W2RuNi, (100)-cut slab, ~8 Å thick ({110} of the parent tetragonal lattice), outermost Ni replaced by Rh by HISS => calculated band gap Eg 0.00 eV
RhAsS in Pca21, (010) surface, 17.3 Å film by HISS => calculated band gap Eg 1.06 eV [expt.: bulk RhAsS (phase not stated): band gap = 1.2 eV]